{"compound": "MoIr2CuAl4", "space_group": "P4mm", "method": "PBEsol", "transverse speed of sound in a polycrystal [km/s]": 2.835, "elastic Debye temperature [K]": 395.8}
{"compound": "HfTaNbAu", "space_group": "I4/mmm", "method": "PET-OMat-S (machine-learned potential)", "transverse speed of sound in a polycrystal [km/s]": 1.864, "elastic Debye temperature [K]": 234.5}
{"compound": "MgCd3Se3S", "space_group": "R3m", "method": "MACE-MPA-0 (machine-learned potential)", "transverse speed of sound in a polycrystal [km/s]": 1.771, "elastic Debye temperature [K]": 194.2}
{"compound": "Sc2CrN3", "space_group": "C2/m", "method": "r2SCAN", "transverse speed of sound in a polycrystal [km/s]": 6.016, "elastic Debye temperature [K]": 900.2}